Computed values

Compound; Space group; Functional; Mixing energy relative to Pb2SeTe and Pb2STe in the P4/mmm structure [meV per atom]
ordered PbSe0.25S0.25Te0.5; P4/mmm; PET-MAD-S 1.6 (machine-learned potential); 1.891